| crystal | space group | case | functional | remark | result |
|---|---|---|---|---|---|
| SiO2 | P3221, no. 154 | sulfur–vacancy pair moving on the oxygen sublattice, α-quartz, net charge 0 | HSE06 | At the highest saddle the closed shell isn't the lowest electronic state | energy barrier for migration along [0 0 1] 5.32 eV; maximum saddle-point energy of jumps in which the solute moves 4.23 eV |
| (YxSc1−x)2O3 (x = 0.625) | Ia-3, no. 206 | random solid solution | r2SCAN | - | mixing energy 28.8 meV per atom; Ω (regular solution model) 0.308 eV per shared site; volumetric mass density 4.66 g/cm3; (V − V_Vegard)/V_Vegard 0.1 % |